[r²SCAN-D4//ωB97X-D3(BJ)] gas-phase dissociative ionization e⁻ + AlMe(nBu) → AlMe + nBu⁺ (rearranged) + 2 e⁻ (remark: not checked against measurements): thermochemical threshold at 0 K = 8.89 eV
[rev-vdW-DF2//r²SCAN+rVV10] hexagonal wurtzite ZnO(0001) surface hydroxylated with 5.6 bridge-bonded OH per nm², reaction O-H* + Sn(NMe2)4 → O-Sn(NMe2)3* + HNMe2 (first ligand exchange), surface supercell of 1.08 nm² (remark: r2SCAN+rVV10 missed its lab check on barriers; the polar slab has an unscreened field): surface reaction barrier from the adsorbed reactant, E_act = 0.19 eV, ΔE‡ measured from the infinitely separated reactants = -1.74 eV, reverse activation barrier measured from the adsorbed final state = 0.47 eV, energetic span of the reaction path, desorption included (largest rise from any state to a later one) = 0.67 eV
[ωB97X-D3(BJ)] gaseous RhCp(CO)(PMe3), name: carbonyl(cyclopentadienyl)(trimethylphosphine)rhodium: q_Hirshfeld(Rh) = 0.13 e, Hirshfeld charge of the cyclopentadienyl ligand = -0.18 e, Hirshfeld partial charge on the carbonyl (CO) ligand = -0.16 e, Hirshfeld charge on the trimethylphosphine ligand = 0.22 e
[optB88-vdW//rev-vdW-DF2] reaction Ir(EtCp)(CO)2* + O* → Ir(EtCp)(CO)* + CO2* on Ir(111) (remark: this method puts whole depositions too far uphill): reaction energy with each species adsorbed separately = 0.15 eV